Computed values

According to PBEsol ΔSCF on r2SCAN geometries, Be replacing Ga neighboring S replacing As in GaAs (charge 0, atom: As with 1 Be at 2.30 Å and 3 Ga at 2.44 to 2.46 Å, 2.3 Å from the defect) (remark: such values missed their lab check; one k-point can split like atoms by about 0.3 eV) has an As 3d core-level shift (CLS) referenced to the ideal bulk crystal of -0.19 eV.